Relaxed structures from a DFT study of F at the coincidence interface of Cu(111) with C-terminated 3C-SiC(-1-1-1)

They can include metastable forms and reference structures, such as a clean host or a free molecule. Learned potentials proposed many of the starting structures, and made any amorphous part.

A periodic cell (C36Cu90FSi36), relaxed in r2SCAN with the first 31 atoms held:
163
Lattice="8.8487 2.1895 0 -6.3205 6.5684 0 0 0 24.6943" pbc="T T T"
C 0.001 0.001 20.831
C 5.888 1.471 20.833
C -2.095 2.19 20.832
C 0.859 2.926 20.833
C 3.794 3.65 20.831
C -1.263 5.11 20.837
C 1.683 5.849 20.832
C 4.634 6.554 20.833
C -3.376 7.291 20.832
Si -0.4 1.711 21.481
Si 2.542 2.426 21.503
Si 5.48 3.178 21.503
Si -2.523 3.886 21.495
Si 0.427 4.63 21.495
Si 3.36 5.346 21.503
Si -4.638 6.063 21.481
Si -1.692 6.813 21.495
Si 1.25 7.556 21.481
Cu 0.001 0.001 23.526
Cu -1.202 2.199 23.702
Cu 1.297 2.203 23.661
Cu 3.759 2.185 23.695
Cu 6.296 2.212 23.661
Cu 2.542 4.413 23.695
Cu 5.08 4.353 23.695
Cu -3.814 6.512 23.702
Cu 3.789 6.536 23.661
Cu 1.228 6.618 23.702
Cu -2.509 4.327 23.794
Cu 0.038 4.422 23.794
Cu -1.317 6.581 23.794
Cu 1.283 8.061 1.049
Cu 0.038 1.466 1.053
Cu 2.559 1.461 1.091
Cu 5.08 1.496 1.112
Cu -1.231 3.661 1.123
Cu 1.302 3.65 1.11
Cu 3.814 3.663 1.112
Cu 6.347 3.679 1.095
Cu -5.051 5.841 1.053
Cu -2.517 5.841 1.124
Cu 2.534 5.849 1.091
Cu 5.058 5.844 1.113
Cu 0.017 5.866 1.121
Cu 1.308 0.745 3.135
Cu 7.632 2.947 3.135
Cu 2.564 7.326 3.133
Cu -2.491 2.949 3.169
Cu 0.049 2.931 3.157
Cu 2.578 2.932 3.164
Cu 5.103 2.957 3.17
Cu -3.763 5.131 3.161
Cu -1.222 5.134 3.174
Cu 1.305 5.125 3.163
Cu 3.822 5.131 3.166
Cu -2.48 7.325 3.166
Cu 0.048 7.336 3.155
Cu 0.061 0.033 5.204
Cu -1.209 2.221 5.217
Cu 1.329 2.212 5.216
Cu 3.862 2.224 5.23
Cu 6.387 2.229 5.22
Cu -2.472 4.42 5.225
Cu 0.059 4.403 5.22
Cu 2.587 4.401 5.225
Cu 5.113 4.421 5.233
Cu -3.727 6.604 5.218
Cu -1.193 6.608 5.222
Cu 1.329 6.599 5.21
Cu 3.846 6.603 5.218
Cu 0.073 1.489 7.265
Cu 2.619 1.508 7.286
Cu 5.149 1.51 7.295
Cu -1.196 3.695 7.288
Cu 1.343 3.678 7.281
Cu 3.877 3.693 7.3
Cu 6.393 3.697 7.295
Cu -4.97 5.887 7.268
Cu -2.442 5.902 7.286
Cu 0.088 5.875 7.281
Cu 2.623 5.876 7.27
Cu 5.137 5.893 7.295
Cu 1.349 8.065 7.27
Cu 1.37 0.786 9.342
Cu 0.066 2.884 9.288
Cu 7.663 2.957 9.348
Cu -1.221 5.207 9.321
Cu 1.448 5.178 9.286
Cu 0.117 7.347 9.345
Cu 2.65 7.359 9.331
Cu -2.459 2.985 9.376
Cu 2.636 2.961 9.366
Cu 5.155 2.981 9.38
Cu -3.689 5.193 9.355
Cu 3.906 5.157 9.377
Cu -2.399 7.384 9.383
F 0.162 4.429 10.75
Cu 0.099 0.051 11.362
Cu 6.4 2.13 11.41
Cu -1.239 2.187 11.426
Cu 1.262 2.306 11.396
Cu 1.469 6.565 11.37
Cu -3.667 6.74 11.397
Cu 3.999 6.668 11.397
Cu 3.853 2.303 11.495
Cu 5.21 4.444 11.512
Cu -2.383 4.526 11.458
Cu 2.707 4.472 11.513
Cu -1.13 6.609 11.517
C -1.314 5.134 13.223
C 1.692 5.811 13.239
C 2.943 0.737 13.316
C 0.825 2.886 13.275
C 3.781 3.635 13.261
C 6.716 4.383 13.283
C 4.623 6.566 13.314
C -0.43 7.999 13.288
C 2.511 8.744 13.339
Si 0.386 4.607 13.763
Si -0.431 1.691 13.886
Si 2.494 2.427 13.89
Si 5.469 3.143 13.88
Si -2.539 3.905 13.893
Si 3.361 5.348 13.888
Si -4.648 6.083 13.89
Si -1.712 6.801 13.921
Si 1.264 7.51 13.875
C 0.404 4.618 15.735
C -0.439 1.699 15.796
C 2.52 2.432 15.796
C 5.467 3.154 15.785
C -2.536 3.892 15.795
C 3.363 5.343 15.79
C -4.64 6.08 15.802
C -1.694 6.81 15.811
C 1.256 7.526 15.789
Si 1.252 1.215 16.412
Si 4.201 1.944 16.419
Si 7.156 2.664 16.407
Si -0.845 3.408 16.401
Si 2.084 4.136 16.395
Si 5.05 4.86 16.409
Si -2.959 5.592 16.424
Si -0.006 6.31 16.403
Si 2.943 7.049 16.41
C 1.259 1.215 18.312
C 4.205 1.945 18.315
C 7.158 2.671 18.308
C -0.842 3.407 18.306
C 2.099 4.139 18.302
C 5.055 4.859 18.309
C -2.955 5.589 18.319
C -0.006 6.322 18.308
C 2.945 7.051 18.31
Si 5.892 1.459 18.932
Si -2.103 2.188 18.93
Si 0.843 2.92 18.932
Si 3.785 3.649 18.932
Si -1.266 5.106 18.94
Si 1.677 5.84 18.933
Si 4.629 6.56 18.935
Si -3.378 7.292 18.936
Si 2.524 8.755 18.926

A periodic cell (C36Cu90FSi36), relaxed in r2SCAN with the first 31 atoms held:
163
Lattice="8.8487 2.1895 0 -6.3205 6.5684 0 0 0 24.6943" pbc="T T T"
C 0.001 0.001 20.831
C 5.888 1.471 20.833
C -2.095 2.19 20.832
C 0.859 2.926 20.833
C 3.794 3.65 20.831
C -1.263 5.11 20.837
C 1.683 5.849 20.832
C 4.634 6.554 20.833
C -3.376 7.291 20.832
Si -0.4 1.711 21.481
Si 2.542 2.426 21.503
Si 5.48 3.178 21.503
Si -2.523 3.886 21.495
Si 0.427 4.63 21.495
Si 3.36 5.346 21.503
Si -4.638 6.063 21.481
Si -1.692 6.813 21.495
Si 1.25 7.556 21.481
Cu 0.001 0.001 23.526
Cu -1.202 2.199 23.702
Cu 1.297 2.203 23.661
Cu 3.759 2.185 23.695
Cu 6.296 2.212 23.661
Cu 2.542 4.413 23.695
Cu 5.08 4.353 23.695
Cu -3.814 6.512 23.702
Cu 3.789 6.536 23.661
Cu 1.228 6.618 23.702
Cu -2.509 4.327 23.794
Cu 0.038 4.422 23.794
Cu -1.317 6.581 23.794
Cu 0.049 1.437 1.049
Cu 2.572 1.432 1.092
Cu 5.092 1.466 1.113
Cu -1.22 3.631 1.12
Cu 1.313 3.622 1.11
Cu 3.826 3.634 1.111
Cu 6.358 3.65 1.094
Cu -5.038 5.811 1.056
Cu -2.502 5.812 1.125
Cu 0.029 5.837 1.122
Cu 2.547 5.82 1.093
Cu 5.07 5.814 1.114
Cu 1.295 8.031 1.053
Cu 1.33 0.692 3.135
Cu 7.656 2.891 3.132
Cu 2.586 7.269 3.139
Cu -2.467 2.892 3.169
Cu 0.071 2.877 3.156
Cu 2.601 2.879 3.165
Cu 5.127 2.9 3.167
Cu -3.739 5.075 3.162
Cu -1.198 5.075 3.175
Cu 1.328 5.072 3.165
Cu 3.845 5.075 3.17
Cu -2.458 7.27 3.167
Cu 0.069 7.279 3.157
Cu -1.172 2.14 5.217
Cu 1.363 2.137 5.215
Cu 3.896 2.144 5.226
Cu 6.423 2.15 5.214
Cu -2.44 4.335 5.228
Cu 0.096 4.323 5.228
Cu 2.62 4.325 5.232
Cu 5.146 4.338 5.229
Cu -6.223 6.522 5.207
Cu -3.697 6.523 5.216
Cu -1.163 6.522 5.221
Cu 1.359 6.521 5.219
Cu 3.878 6.521 5.221
Cu 0.125 1.395 7.27
Cu 2.662 1.399 7.281
Cu 5.2 1.401 7.282
Cu -1.147 3.586 7.292
Cu 1.382 3.577 7.293
Cu 3.916 3.589 7.301
Cu 6.446 3.599 7.286
Cu -4.93 5.78 7.272
Cu -2.394 5.774 7.282
Cu 0.133 5.77 7.288
Cu 2.651 5.771 7.287
Cu 5.169 5.782 7.295
Cu 1.397 7.967 7.272
Cu 1.405 0.652 9.338
Cu 7.732 2.837 9.34
Cu 2.618 2.858 9.336
Cu 5.271 2.896 9.317
Cu -2.339 7.158 9.296
Cu 0.194 7.2 9.346
Cu 2.694 7.221 9.338
Cu 0.119 2.821 9.355
Cu -2.409 2.879 9.373
Cu -1.083 5.028 9.37
Cu 1.43 5.006 9.367
Cu 3.938 5.049 9.38
Cu -3.636 5.065 9.352
F 4.021 2.084 10.778
Cu 6.474 2.018 11.406
Cu -1.231 2.09 11.394
Cu 1.316 2.103 11.437
Cu 0.178 4.223 11.448
Cu -2.33 4.398 11.435
Cu 1.52 6.402 11.393
Cu -6.186 6.487 11.368
Cu -3.598 6.621 11.4
Cu 4.05 6.552 11.399
Cu 2.753 4.269 11.482
Cu -0.972 6.422 11.493
Cu 5.207 4.34 11.555
C 3.78 3.715 13.235
C -1.282 5.117 13.244
C 2.902 0.74 13.28
C 8.822 2.2 13.343
C 0.811 2.948 13.256
C -4.224 4.408 13.327
C 6.709 4.392 13.264
C 1.676 5.849 13.326
C -0.435 8.012 13.259
Si 2.53 2.461 13.814
Si 5.443 3.154 13.839
Si -0.444 1.715 13.877
Si -2.548 3.904 13.897
Si 0.406 4.644 13.9
Si 3.364 5.379 13.909
Si -4.658 6.107 13.903
Si -1.731 6.833 13.858
Si 1.24 7.551 13.897
C -0.44 1.722 15.787
C 2.516 2.453 15.755
C 5.46 3.169 15.765
C -2.535 3.904 15.796
C 0.403 4.631 15.797
C 3.36 5.369 15.81
C -4.651 6.094 15.81
C -1.702 6.819 15.777
C 1.248 7.549 15.805
Si 1.254 1.234 16.398
Si 4.195 1.956 16.392
Si 7.147 2.687 16.403
Si -0.854 3.416 16.422
Si 2.097 4.146 16.407
Si 5.046 4.871 16.408
Si -2.964 5.606 16.415
Si -0.018 6.337 16.414
Si 2.935 7.069 16.424
C 1.258 1.228 18.304
C 4.201 1.952 18.3
C 7.154 2.685 18.305
C -0.846 3.414 18.317
C 2.1 4.145 18.309
C 5.054 4.867 18.309
C -2.957 5.597 18.313
C -0.013 6.334 18.313
C 2.941 7.063 18.319
Si -0.006 0.009 18.925
Si 2.94 0.732 18.931
Si 5.888 1.471 18.931
Si -2.107 2.196 18.936
Si 0.842 2.927 18.935
Si 3.786 3.654 18.932
Si -1.271 5.115 18.943
Si 1.674 5.849 18.935
Si 4.627 6.568 18.934

A periodic cell (C36Cu90FSi36), relaxed in r2SCAN with the first 31 atoms held:
163
Lattice="8.8487 2.1895 0 -6.3205 6.5684 0 0 0 24.6943" pbc="T T T"
C 0.001 0.001 20.831
C 5.888 1.471 20.833
C -2.095 2.19 20.832
C 0.859 2.926 20.833
C 3.794 3.65 20.831
C -1.263 5.11 20.837
C 1.683 5.849 20.832
C 4.634 6.554 20.833
C -3.376 7.291 20.832
Si -0.4 1.711 21.481
Si 2.542 2.426 21.503
Si 5.48 3.178 21.503
Si -2.523 3.886 21.495
Si 0.427 4.63 21.495
Si 3.36 5.346 21.503
Si -4.638 6.063 21.481
Si -1.692 6.813 21.495
Si 1.25 7.556 21.481
Cu 0.001 0.001 23.526
Cu -1.202 2.199 23.702
Cu 1.297 2.203 23.661
Cu 3.759 2.185 23.695
Cu 6.296 2.212 23.661
Cu 2.542 4.413 23.695
Cu 5.08 4.353 23.695
Cu -3.814 6.512 23.702
Cu 3.789 6.536 23.661
Cu 1.228 6.618 23.702
Cu -2.509 4.327 23.794
Cu 0.038 4.422 23.794
Cu -1.317 6.581 23.794
Cu 2.541 1.449 1.09
Cu 0.02 1.453 1.051
Cu 5.061 1.483 1.108
Cu -1.248 3.648 1.12
Cu 1.284 3.638 1.107
Cu 3.795 3.651 1.107
Cu 6.329 3.667 1.09
Cu -5.07 5.829 1.051
Cu -2.535 5.83 1.119
Cu 2.514 5.838 1.09
Cu 5.039 5.832 1.108
Cu -0.001 5.854 1.119
Cu 1.265 8.049 1.051
Cu 1.273 0.723 3.133
Cu 7.597 2.925 3.133
Cu 2.529 7.302 3.133
Cu -2.525 2.925 3.161
Cu 0.016 2.908 3.151
Cu 2.543 2.911 3.16
Cu 5.069 2.933 3.161
Cu -3.798 5.108 3.153
Cu -1.256 5.11 3.166
Cu 1.27 5.104 3.16
Cu 3.787 5.109 3.161
Cu -2.514 7.302 3.161
Cu 0.013 7.313 3.152
Cu -1.255 2.189 5.209
Cu 1.278 2.181 5.212
Cu 3.812 2.19 5.219
Cu 6.336 2.195 5.211
Cu -2.524 4.384 5.213
Cu 0.009 4.37 5.214
Cu 2.536 4.371 5.221
Cu 5.06 4.386 5.219
Cu -6.31 6.568 5.202
Cu -3.781 6.569 5.209
Cu -1.246 6.569 5.212
Cu 1.274 6.567 5.209
Cu 3.794 6.571 5.212
Cu 0.009 1.456 7.267
Cu 2.553 1.462 7.267
Cu 5.085 1.458 7.276
Cu -1.26 3.65 7.273
Cu 1.273 3.638 7.276
Cu 3.807 3.648 7.289
Cu 6.327 3.655 7.268
Cu -5.042 5.846 7.267
Cu -2.506 5.846 7.272
Cu 0.02 5.828 7.272
Cu 2.542 5.829 7.267
Cu 5.065 5.848 7.276
Cu 1.286 8.025 7.267
Cu 1.278 0.743 9.329
Cu -2.542 2.936 9.338
Cu -0.018 2.896 9.331
Cu 2.542 2.909 9.346
Cu 5.084 2.92 9.346
Cu 7.593 2.909 9.329
Cu -1.243 5.11 9.334
Cu 1.288 5.072 9.337
Cu 3.806 5.116 9.346
Cu -3.774 5.153 9.332
Cu -2.48 7.319 9.339
Cu 0.059 7.278 9.331
Cu 2.563 7.296 9.329
Cu 6.3 2.078 11.367
Cu -1.381 2.179 11.361
Cu 1.201 2.275 11.368
Cu -0.045 4.342 11.413
Cu -2.505 4.458 11.413
Cu -1.179 6.53 11.416
Cu 1.361 6.454 11.359
Cu 3.928 6.595 11.367
Cu -3.719 6.692 11.361
Cu 3.781 2.22 11.455
Cu 5.065 4.342 11.454
Cu 2.59 4.387 11.451
F 0.004 0.001 11.955
C 3.796 3.651 13.234
C -1.261 5.111 13.22
C 2.952 0.745 13.27
C 0.831 2.92 13.268
C -4.204 4.394 13.271
C 6.734 4.374 13.268
C 1.7 5.835 13.271
C -0.409 8.018 13.268
C 0.003 0.002 13.454
Si -0.44 1.753 13.928
Si 2.522 2.442 13.869
Si 5.48 3.153 13.869
Si -2.521 3.893 13.874
Si 0.424 4.628 13.875
Si 3.384 5.359 13.87
Si -4.579 6.079 13.929
Si -1.686 6.811 13.874
Si 1.236 7.5 13.929
C -0.424 1.709 15.811
C 2.53 2.44 15.779
C 5.477 3.161 15.778
C -2.522 3.897 15.782
C 0.42 4.626 15.782
C 3.378 5.352 15.779
C -4.627 6.086 15.812
C -1.682 6.81 15.782
C 1.266 7.538 15.812
Si 1.27 1.225 16.421
Si 4.213 1.947 16.409
Si 7.158 2.677 16.421
Si -0.841 3.415 16.426
Si 2.11 4.141 16.409
Si 5.062 4.865 16.409
Si -2.94 5.594 16.426
Si -0.004 6.322 16.426
Si 2.957 7.05 16.421
C 1.267 1.22 18.311
C 4.211 1.946 18.305
C 7.163 2.677 18.311
C -0.837 3.411 18.315
C 2.11 4.142 18.305
C 5.062 4.864 18.305
C -2.946 5.592 18.315
C -0.003 6.328 18.315
C 2.953 7.055 18.311
Si 0.002 0.001 18.932
Si 5.895 1.465 18.94
Si -2.1 2.192 18.94
Si 0.851 2.924 18.94
Si 3.794 3.65 18.936
Si 1.684 5.843 18.94
Si 4.636 6.563 18.94
Si -3.37 7.295 18.94
Si -1.262 5.11 18.95

A periodic cell (C36Cu90FSi36), relaxed in r2SCAN with the first 31 atoms held:
163
Lattice="8.8487 2.1895 0 -6.3205 6.5684 0 0 0 24.6943" pbc="T T T"
C 0.001 0.001 20.831
C 5.888 1.471 20.833
C -2.095 2.19 20.832
C 0.859 2.926 20.833
C 3.794 3.65 20.831
C -1.263 5.11 20.837
C 1.683 5.849 20.832
C 4.634 6.554 20.833
C -3.376 7.291 20.832
Si -0.4 1.711 21.481
Si 2.542 2.426 21.503
Si 5.48 3.178 21.503
Si -2.523 3.886 21.495
Si 0.427 4.63 21.495
Si 3.36 5.346 21.503
Si -4.638 6.063 21.481
Si -1.692 6.813 21.495
Si 1.25 7.556 21.481
Cu 0.001 0.001 23.526
Cu -1.202 2.199 23.702
Cu 1.297 2.203 23.661
Cu 3.759 2.185 23.695
Cu 6.296 2.212 23.661
Cu 2.542 4.413 23.695
Cu 5.08 4.353 23.695
Cu -3.814 6.512 23.702
Cu 3.789 6.536 23.661
Cu 1.228 6.618 23.702
Cu -2.509 4.327 23.794
Cu 0.038 4.422 23.794
Cu -1.317 6.581 23.794
Cu 1.26 8.108 1.048
Cu 0.014 1.517 1.057
Cu 2.534 1.51 1.089
Cu 5.055 1.542 1.107
Cu -1.254 3.71 1.128
Cu 1.279 3.698 1.114
Cu 3.789 3.713 1.108
Cu 6.323 3.729 1.093
Cu -5.076 5.889 1.052
Cu -2.542 5.889 1.12
Cu -0.007 5.911 1.12
Cu 2.509 5.897 1.093
Cu 5.033 5.892 1.117
Cu 1.262 0.839 3.134
Cu 7.587 3.039 3.133
Cu 2.517 7.416 3.134
Cu -2.537 3.04 3.172
Cu 0.003 3.025 3.164
Cu 2.532 3.025 3.167
Cu 5.056 3.048 3.16
Cu -3.811 5.221 3.159
Cu -1.27 5.225 3.175
Cu 1.257 5.216 3.168
Cu 3.772 5.222 3.169
Cu -2.528 7.414 3.159
Cu 0.002 7.426 3.151
Cu -0.004 0.17 5.2
Cu -1.275 2.356 5.219
Cu 1.261 2.352 5.219
Cu 3.797 2.356 5.222
Cu 6.322 2.365 5.207
Cu -0.016 4.539 5.23
Cu 2.515 4.536 5.234
Cu -2.544 4.552 5.229
Cu 5.041 4.554 5.229
Cu -3.797 6.738 5.213
Cu -1.263 6.739 5.216
Cu 1.259 6.731 5.213
Cu 3.775 6.734 5.221
Cu -0.012 1.684 7.269
Cu 2.528 1.69 7.276
Cu 5.056 1.69 7.273
Cu -1.294 3.871 7.3
Cu 1.242 3.858 7.292
Cu 3.783 3.87 7.295
Cu 6.303 3.877 7.282
Cu 2.518 6.041 7.294
Cu -5.05 6.068 7.259
Cu -2.527 6.073 7.284
Cu -0.004 6.051 7.289
Cu 5.038 6.063 7.301
Cu 1.266 8.248 7.264
Cu 1.257 1.028 9.332
Cu 7.576 3.21 9.319
Cu -0.057 7.594 9.281
Cu 2.617 7.579 9.267
Cu 3.788 1.037 9.354
Cu -2.571 3.204 9.381
Cu -0.053 3.196 9.362
Cu 2.506 3.2 9.365
Cu 5.056 3.209 9.368
Cu 1.243 5.318 9.351
Cu -3.779 5.405 9.353
Cu -1.283 5.394 9.369
Cu 3.78 5.357 9.39
F 1.31 7.115 10.81
Cu 0.041 0.266 11.345
Cu -1.356 2.413 11.404
Cu 1.158 2.542 11.385
Cu 6.268 2.458 11.436
Cu 3.731 2.592 11.437
Cu -1.263 6.938 11.444
Cu 3.922 6.879 11.419
Cu -3.768 6.972 11.381
Cu -2.482 4.74 11.459
Cu -0.067 4.7 11.472
Cu 5.022 4.683 11.542
Cu 2.414 4.772 11.513
C -0.422 7.973 13.223
C 0.837 2.866 13.331
C 3.815 3.601 13.274
C 6.741 4.328 13.292
C -1.251 5.071 13.258
C 1.71 5.723 13.267
C 4.65 6.518 13.295
C -3.358 7.261 13.322
C 2.541 8.702 13.295
Si 1.277 7.453 13.772
Si -0.415 1.637 13.882
Si 2.533 2.393 13.888
Si 5.489 3.094 13.885
Si -2.512 3.845 13.892
Si 0.44 4.567 13.91
Si 3.38 5.297 13.894
Si -4.63 6.044 13.882
Si -1.676 6.776 13.895
C 1.269 7.493 15.74
C -0.42 1.667 15.794
C 2.536 2.406 15.798
C 5.486 3.123 15.789
C -2.518 3.862 15.793
C 0.42 4.588 15.808
C 3.386 5.313 15.798
C -4.625 6.048 15.794
C -1.676 6.779 15.795
Si 1.269 1.185 16.409
Si 4.219 1.915 16.416
Si 7.174 2.627 16.393
Si -0.836 3.369 16.421
Si 2.113 4.107 16.419
Si 5.069 4.829 16.413
Si -2.943 5.565 16.416
Si 0.011 6.298 16.408
Si 2.95 7.023 16.395
C 1.269 1.198 18.31
C 4.215 1.927 18.313
C 7.169 2.651 18.301
C -0.835 3.386 18.317
C 2.112 4.122 18.316
C 5.066 4.843 18.311
C -2.945 5.573 18.313
C 0.003 6.311 18.31
C 2.952 7.036 18.302
Si 0.852 2.903 18.936
Si 3.797 3.633 18.936
Si 6.753 4.358 18.933
Si -1.259 5.093 18.94
Si 1.686 5.829 18.934
Si 4.636 6.547 18.931
Si -3.369 7.277 18.935
Si -0.42 8.015 18.934
Si 2.532 8.74 18.924

A periodic cell (C36Cu90FSi36), relaxed in r2SCAN with the first 31 atoms held:
163
Lattice="8.8487 2.1895 0 -6.3205 6.5684 0 0 0 24.6943" pbc="T T T"
C 0.001 0.001 20.831
C 5.888 1.471 20.833
C -2.095 2.19 20.832
C 0.859 2.926 20.833
C 3.794 3.65 20.831
C -1.263 5.11 20.837
C 1.683 5.849 20.832
C 4.634 6.554 20.833
C -3.376 7.291 20.832
Si -0.4 1.711 21.481
Si 2.542 2.426 21.503
Si 5.48 3.178 21.503
Si -2.523 3.886 21.495
Si 0.427 4.63 21.495
Si 3.36 5.346 21.503
Si -4.638 6.063 21.481
Si -1.692 6.813 21.495
Si 1.25 7.556 21.481
Cu 0.001 0.001 23.526
Cu -1.202 2.199 23.702
Cu 1.297 2.203 23.661
Cu 3.759 2.185 23.695
Cu 6.296 2.212 23.661
Cu 2.542 4.413 23.695
Cu 5.08 4.353 23.695
Cu -3.814 6.512 23.702
Cu 3.789 6.536 23.661
Cu 1.228 6.618 23.702
Cu -2.509 4.327 23.794
Cu 0.038 4.422 23.794
Cu -1.317 6.581 23.794
Cu -5.09 5.863 1.046
Cu 1.245 8.081 1.047
Cu 0 1.488 1.053
Cu 2.52 1.483 1.087
Cu 5.04 1.516 1.105
Cu -1.267 3.681 1.12
Cu 1.265 3.67 1.11
Cu 3.774 3.684 1.107
Cu 6.309 3.7 1.088
Cu -2.554 5.862 1.115
Cu -0.02 5.885 1.118
Cu 2.494 5.869 1.088
Cu 5.019 5.865 1.108
Cu 1.233 0.788 3.129
Cu 7.559 2.988 3.128
Cu -3.837 5.172 3.146
Cu -0.025 7.375 3.146
Cu 2.491 7.366 3.127
Cu -2.563 2.986 3.159
Cu -0.023 2.973 3.155
Cu 2.506 2.973 3.162
Cu 5.031 2.996 3.159
Cu -1.294 5.172 3.165
Cu 1.233 5.165 3.159
Cu 3.748 5.171 3.16
Cu -2.553 7.364 3.154
Cu -0.047 0.094 5.196
Cu -1.313 2.28 5.209
Cu 1.222 2.276 5.212
Cu 3.757 2.28 5.218
Cu 6.281 2.287 5.205
Cu -2.583 4.476 5.206
Cu -0.046 4.464 5.216
Cu 2.481 4.463 5.222
Cu 5.005 4.479 5.217
Cu -3.84 6.665 5.2
Cu -1.302 6.663 5.206
Cu 1.221 6.659 5.203
Cu 3.738 6.663 5.205
Cu -5.118 5.963 7.25
Cu -0.064 1.583 7.263
Cu 2.473 1.59 7.268
Cu 5.013 1.581 7.272
Cu -1.338 3.774 7.261
Cu 1.2 3.762 7.279
Cu 3.739 3.77 7.277
Cu 6.256 3.773 7.273
Cu -2.589 5.975 7.258
Cu -0.053 5.954 7.265
Cu 2.469 5.953 7.273
Cu 4.99 5.971 7.279
Cu 1.211 8.145 7.259
Cu 1.19 0.895 9.313
Cu 3.727 0.923 9.331
Cu -2.622 3.088 9.34
Cu -0.104 3.064 9.331
Cu 2.451 3.074 9.343
Cu 5.001 3.071 9.347
Cu 7.523 3.063 9.325
Cu 1.186 5.223 9.34
Cu -3.867 5.302 9.329
Cu -1.367 5.28 9.301
Cu 3.719 5.255 9.342
Cu -0.044 7.428 9.324
Cu 2.473 7.441 9.325
Cu -0.04 0.143 11.339
Cu -0.248 4.664 11.34
Cu -1.493 2.29 11.355
Cu 6.275 2.255 11.384
Cu 3.698 2.438 11.433
Cu -2.637 4.603 11.43
Cu 2.461 4.612 11.437
Cu 1.245 6.67 11.381
Cu -1.348 6.811 11.403
Cu 3.812 6.778 11.386
Cu -3.838 6.881 11.361
Cu 4.949 4.527 11.455
F 0.895 2.819 11.964
C 3.807 3.624 13.232
C -1.238 5.074 13.224
C 1.711 5.788 13.242
C -4.179 4.359 13.265
C 6.766 4.351 13.284
C -3.339 7.283 13.278
C -0.398 7.987 13.256
C 2.555 8.727 13.312
C 0.867 2.872 13.476
Si -0.44 1.625 13.942
Si 2.604 2.39 13.937
Si 5.499 3.125 13.86
Si -2.502 3.861 13.88
Si 0.429 4.641 13.925
Si 3.4 5.331 13.865
Si -4.608 6.063 13.873
Si -1.662 6.781 13.881
Si 1.29 7.508 13.863
C -0.41 1.68 15.822
C 2.553 2.415 15.815
C 5.491 3.138 15.776
C -2.509 3.876 15.785
C 0.435 4.605 15.807
C 3.39 5.332 15.774
C -4.612 6.064 15.788
C -1.665 6.788 15.786
C 1.279 7.513 15.78
Si 1.283 1.191 16.425
Si 4.238 1.923 16.425
Si 7.172 2.646 16.419
Si -0.833 3.388 16.429
Si 2.129 4.125 16.422
Si 5.074 4.845 16.406
Si -2.933 5.576 16.417
Si 0.015 6.313 16.427
Si 2.968 7.037 16.406
C 1.276 1.205 18.315
C 4.223 1.933 18.314
C 7.17 2.661 18.311
C -0.83 3.397 18.317
C 2.119 4.13 18.312
C 5.069 4.851 18.304
C -2.939 5.58 18.311
C 0.007 6.318 18.316
C 2.96 7.043 18.304
Si -2.094 2.179 18.939
Si 0.858 2.911 18.941
Si 3.803 3.64 18.939
Si -1.256 5.1 18.948
Si 1.692 5.835 18.94
Si 4.642 6.553 18.936
Si -3.363 7.282 18.941
Si -0.415 8.022 18.945
Si 2.537 8.746 18.931
